DFT results

compound & symmetry & system & experimental value & method & remark & net magnetization [μB per atom] \\
\hline
InCeOSe2 & P4/nmm, No. 129 & - & - & TM & - & 0.11 \\
CoRbF3 & P4/mmm, No. 123 & - & - & HSE06 hybrid DFT & - & 0.00 \\
Fe2PtB2 & P4/mbm & - & - & DFT-LDA & - & 0.62 \\
CrBaF6 & Fm-3m, No. 225 & spins parallel & - & DFT (PBEsol) & - & 0.25 \\
MnGeO2 & Cmc2_1, No. 36 & +2% biaxial strain in the (010) plane, other dimensions held & - & r2SCAN+rVV10 & - & 0.00 \\
Fe5HfB2 & Immm, No. 71 & - & - & TM & - & 1.21 \\
MnNi2Al & Cmmm & on the lattice of MnPt2Al & - & vdW-DF2 & - & 1.11 \\
Fe4PtPd & F-43m & -1% uniaxial strain along [001] & - & DFT (PBEsol) & - & 1.65 \\
Ga2MnS2Se2 & P1, No. 1 & - & - & LDA+U & - & 0.71 \\
Mn3Si & Pm-3m, No. 221 & - & - & r2SCAN+rVV10 & - & 1.82 \\
In3PtPd2Ti3 & P-62m, No. 189 & +3.6% uniaxial strain along [0001] & - & v2-sregTM & - & 0.15 \\
Rh2AgCu3 & P4/mmm & - & - & r2SCAN meta-GGA & - & 0.28 \\
Co2InGe & Fm-3m & - & - & HSE06 hybrid DFT & - & 0.49 \\
U3O8 & P-31m, No. 162 & - & - & DFT (PBEsol) & - & 0.18 \\
ZrVSi2O7 & C2 & spins ferromagnetic & - & r2SCAN meta-GGA & - & 0.27 \\
CuAgCo2 & Cm, No. 8 & - & - & HSE06 hybrid DFT & doubtful: the cells may be in different spin or electronic states, so their differences needn't come from the stated change & 0.98 \\
MoV2TiO6 & R3, No. 146 & - & - & vdW-DF2 & doubtful & 0.21 \\
MnIn2 & P4/mmm & - & - & WC & - & 0.93 \\
TiTaFeCo & F-43m & -1% biaxial strain in the (001) plane & - & DFT (PBEsol) & - & 0.42 \\
IrMo2O6 & P-3m1, No. 164 & at 2.5 GPa & - & r2SCAN meta-GGA & not the ground state & 0.44 \\
Co & Cmcm & spins ferromagnetic & Co (P63/mmc): saturation moment per atom = 1.715 μB (extrapolated to 0 K) & HSE06 hybrid DFT & - & 1.95 \\
CoPt2Pd5 & I4/mmm & spins alternating (110) planes & - & r2SCAN meta-GGA & - & 0.00 \\
Ni5Rh3 & I-4m2, No. 119 & - & - & DFT-LDA & - & 0.37 \\
TiAg2K2S4 & C2, No. 5 & - & - & OFR2 & - & 0.02 \\